DFT results

Task: estimate the HSE06-D3(BJ)//r2SCAN+rVV10 with a ωB97M-V cluster correction result for the etch step (*Ge)(*GeH)(*Si)Si(OH) + H2O(g) + H2O(g) → (*Ge)(*GeH)Si(OH)2 + *SiH + H2O(g) (H2O breaking the Si-Si back bond, with a second H2O as the proton's relay) on hydrogen-passivated Si0.5Ge0.5(100)-2×1 surface with a single H bonded to every dimer atom (initial coordination shell of Si: O at 1.66 Å, Si at 2.36 Å, two Ge at 2.41 and 2.47 Å, rupture of the 2.36 Å bond, supercell area 1.22 nm²) (remark: r2SCAN+rVV10 missed its lab check on barriers; one random arrangement of the alloy).
Answer: energy barrier from the adsorbed reactants to the transition state 1.68 eV, barrier height relative to the separated reactants 0.80 eV and reverse activation barrier with respect to the adsorbed final state 1.73 eV

Q: What does DD-PBE0 on HSE06 geometries give for a vacancy on the indium sublattice (VIn) in zinc blende InP (F-43m, No. 216) (charge -2, spin 1/2, about C3v symmetry, nucleus: In with 4 P at 2.56 Å, 6.36 Å from the atom with the most spin, mean of 3 alike)?
A: The spin-up minus spin-down electron count in the atom's Voronoi cell is 0.005 electrons.

Task: estimate the PBE0-D3(BJ) result for the gas-phase reaction AlHCl2 → AlCl + HCl (remark: the same calculation in ωB97M-V missed its lab check on main-group barriers).
Answer: ΔH‡(298 K), single step 271.2 kJ mol⁻¹ and S(TS) − S(reactants) at 298 K and 1 bar, single step 13 J/(mol K)

Q: What does PBEsol (partly with r2SCAN force constants) + T-matrix and Boltzmann transport give for S on O's site in wurtzite ZnO (P63mc) (neutral, averaged over directions) (remark: the same calculation in r2SCAN missed its lab check)?
A: The n_defect for a 10% reduction in κ_L at room temperature is 4.2e+19 cm^-3 and the n_defect for a 50% reduction in κ_L at room temperature is 8.4e+20 cm^-3.

Q: What does DFT (r2SCAN) give for Si on B's site in cubic BAs (F-43m) (in its lowest form at each charge) (remark: not checked against measurements)?
A: The Ω_rel for q = +1 with E_F at the valence-band maximum is 14.2 Å^3, the Ω_rel for q = +1 with E_F at the conduction-band minimum is 13.1 Å^3, the rate of change of the formation energy with equibiaxial tensile strain in (001), charge +1, Fermi level at the top of the valence band is -192 meV/% and the rate of change of formation energy with axial tensile strain, stress applied along [110] only, charge +1, electron chemical potential at the valence band maximum is -94 meV/%.

Task: estimate the DFT (r2SCAN) result for an In atom (bonded to 6 O; 2.94 Å from the defect) at interstitial H (charge +1; as a hydroxyl; nearest metals Ga at 2.4 Å, In at 2.6 Å, In at 2.9 Å, In at 2.9 Å and In at 3.1 Å) in amorphous mixed oxide of indium, gallium and zinc in the atomic proportions 3:2:1 (remark: such values missed their lab check, which had only other elements; a learned potential made the glass; includes a lasting rearrangement of the glass).
Answer: nuclear quadrupole interaction constant C_Q(¹¹⁵In) 193 MHz and quadrupolar asymmetry parameter η_Q 0.13

Q: What does DFT (LDA) give for polar orthorhombic (Pca21) ZrO2 with Ca on 3.12% of the cation sites and Mo on 3.12% of the cation sites (stress-free, one quasi-random Zr30CaMoO64 cell, uniform polarization reversal through the tetragonal structure) (remark: the same calculation in r2SCAN+rVV10 missed its lab check; real films switch at far lower fields)?
A: The E_c,int from the path's maximum slope, forward direction is 9.0 MV/cm and the theoretical intrinsic coercivity from the steepest slope of the polarization-reversal path, backward is 8.9 MV/cm.

Task: estimate the DFT (r2SCAN) result for tetragonal P42/nmc HfO2 with Mg substituting 3.12% of the cation sites and charge-compensating vacancies on 1.56% of the O sites (-2% biaxial strain relative to the polar phase's (001) plane, lowest-energy orientation for this phase, one Hf31MgO63 SQS cell) (remark: not checked against measurements; the tetragonal cell is distorted, and is tetragonal only on average).
Answer: pseudocubic short-axis length 4.927 Å, length of the middle pseudocubic axis 5.134 Å and largest pseudocubic lattice parameter 5.258 Å

Task: estimate the DFT (r2SCAN) result for As migration by the interstitial mechanism in diamond-cubic Ge (Fd-3m) (path: the lowest for long-range travel, charge 0) (remark: a rival form or path lies close; this method missed its lab check).
Answer: lowest principal value of the elastic dipole difference, saddle point minus orientation-averaged ground state (positive = expansive) -5.5 eV, middle eigenvalue of ΔP = P_saddle − ⟨P_ground state⟩, with ⟨ ⟩ the average over orientations (positive for lattice expansion) -1.6 eV and max. principal value of the migration dipole tensor, transition state minus orientational average of the ground state (> 0 for expansion) 9.1 eV

Task: estimate the PBEsol ΔSCF on HSE06 geometries result for the mean line of the regular Si atoms inside the amorphous SiO2 in a stack of film of SiO2 on (001) Si0.75Ge0.25 fully strained to Si (remark: one small model of the interface; the alloy is an ordered stand-in; the frozen core made Si's shifts 12% too large in test molecules; includes this model's interface dipole).
Answer: Si 2p XPS peak shift toward higher binding energy from the average position inside the Si0.75Ge0.25 3.90 eV

Task: estimate the DFT (r2SCAN) result for Zr at the Σ17(410)[001] STGB in fcc Cu (substituted for Cu where the boundary is most open, one solute atom per 0.79 nm² of grain boundary) (remark: this method missed its lab check).
Answer: segregation energy ΔE_seg from a bulk Cu substitutional site (negative if bound) -1.80 eV

Q: What does B2GP-PLYP-D3(BJ)//ωB97X-D3(BJ) give for the gas-phase dissociative ionization e⁻ + SiClI2 → SiI2⁺ + Cl + 2 e⁻ (remark: not checked against measurements)?
A: The thermodynamic threshold (T = 0 K) is 11.54 eV.

Q: What does HSE06 ΔSCF on r2SCAN+rVV10 geometries give for a C atom (bonded to 3 H and Al; one of 2 alike) of intact adsorbed AlMe2Cl on a-SiO2 (4.1 OH/nm²) (adsorption density 0.69 nm⁻²) (remark: not checked against measurements; one small patch, and a learned potential made the glass; the surface is metastable, as it has a lower form)?
A: The C 1s BE shift from the vapor-phase Me2AlCl value for C with bonds to 3 H and Al is -1.40 eV.

Task: estimate the CCSD(T)//ωB97X-D3(BJ) result for the reaction CF3O(g) + e⁻ → CF3⁻(g) + O(g) (parent molecule: trifluoromethoxy radical) (remark: not checked against measurements).
Answer: thermodynamic threshold (T = 0 K) 2.38 eV

Task: estimate the rev-vdW-DF2 result for CH4 on Ni/Si-terminated NiSi(111).
Answer: length of the C–H bond in the adsorbed state 1.10 Å

Task: estimate the B2GP-PLYP-D3(BJ)//ωB97X-D3(BJ) result for the gas-phase dissociative electron attachment e⁻ + TiMeF3 → TiF3 + CH3⁻ (remark: not checked against measurements).
Answer: thermodynamic threshold (T = 0 K) 2.48 eV